Computed values

| compound | space group | method | result |
|---|---|---|---|
| CuRb₃O₂ | P2₁/c, #14 | r2SCAN | effective hole mass along a direction tilted 18° from the c axis 29 m_0; b-axis hole mass mh,b 31 m_0 |
| Zn₆Pt₅Ca₃ | Pmmn, #59 | r2SCAN | product of resistivity and electron mean free path along the least favourable axis 39.2 ×10⁻¹⁶ Ω m² |
| Ag₂BaGeTeS₃ | P1, #1 | r2SCAN+rVV10 | theoretical SOC-corrected minimum direct gap 0.72 eV |
| Mo₆VTa | P4/mmm, #123 | r2SCAN | shear modulus G 110 GPa; Young's modulus of elasticity 288 GPa; Poisson's ratio (μ) 0.31; mass density 10.8 g/cm^3; B 256 GPa; universal anisotropy index (5G_V/GR + KV/KR − 6) 0.35 |
| Ag6InO8(NO3) | Fmm2 | r2SCAN | 2p-projected electron count per N site in the occupied bands 1.8; normalized first moment of the occupied N 2p projected density of states about EF -9.65 eV; 2p-projected electron count per O site in the occupied bands 4.8; normalized first moment of the occupied O 2p projected density of states about EF -4.09 eV |
| Ga₄In₃Au₄ | Immm, #71 | r2SCAN | volume-normalised absorption cross-section of a small spherical particle in water over 400–700 nm 9.0 μm²/μm³; volume-normalised absorption cross-section of a small spherical particle in water over 700–1350 nm 2.0 μm²/μm³ |
| AlMn₂C | R3m, #160 | r2SCAN | optical reflectivity R at 450 nm 48 %; optical reflectivity R at 550 nm 52 %; optical reflectivity R at 633 nm 54 %; optical reflectivity R at 650 nm 53 % |
| Au₆Cu₂Ge | C2/m, #12 | r2SCAN | real part of the dielectric function at 633 nm -14; ε2 at 633 nm 14 |
| Rh₅Sr₆O₁₅ | R32, #155 | r2SCAN | shear modulus G 45.9 GPa; Young's modulus of elasticity 119 GPa; Poisson's ratio (μ) 0.30; mass density 6.03 g/cm^3; B 96.6 GPa; universal anisotropy index (5G_V/GR + KV/KR − 6) 0.30 |
| Bi₃SbSe₆ | P2₁/m, #11 | r2SCAN+rVV10 | in-plane electron effective mass 0.21 m_0; density-of-states mass of conduction electrons 0.52 m_0; effective DOS Nc (T = 300 K) 9.3e+18 per cm³; ΔE to next CB 0.28 eV; hole effective mass mp* 1.1 m_0; effective hole mass in the layer plane 1.2 m_0 |
| Pu₂ScLiO₈ | Cmmm, #65 | r2SCAN | atomic volume 12.6 A^3/atom |
| AlCo₈ | I4/mmm, #139 | r2SCAN | elastic constant C11 365 GPa; elastic constant C12 63.8 GPa; elastic constant C13 165 GPa; elastic constant C33 253 GPa; elastic constant C44 152 GPa; elastic constant C66 41.8 GPa |